compound, symmetry, functional, plasma frequency ωp [eV], Fermi velocity vF (rms) [×10⁶ m/s], Allen–Dynes logarithmically averaged phonon energy [meV], Allen–Dynes root-mean-square phonon frequency ω2 [meV], product λ⟨ω²⟩ of electron-phonon coupling strength and mean-square phonon energy [meV²], median phonon energy weighted by α²F(ω)/ω [meV]
Pr3Zn11, #71, r²SCAN, 3.3, 0.44, 9.5, 12, 87, 10